ligand exchange [Ge(OH)6]²⁻ + C2H6O2 → [Ge(C2H4O2)(OH)4]²⁻ + 2 H2O in water, ligand, in any protonation state: ethylene glycol / PBE0-D3(BJ)/SMD//B3LYP-D4 with 12 explicit outer waters (remark: not checked against measurements, and ωB97M-V/SMD's mean absolute error on binding constants is 2.5 log units) / log10 equilibrium constant (25 °C): 4.5
interfacial N dangling bond backed by two Si and one Ga, with F added, in Si3N4 on the polar faces of GaN, GaN(0001)/a-Si3N4, Ga face, interface 1, distance 1.4 Å into a-Si3N4 / r2SCAN (remark: one site in one model; shallow levels aren't counted; a lower structure may be missing) / stable charge state for EF from EV to EC in GaN: 0.00 e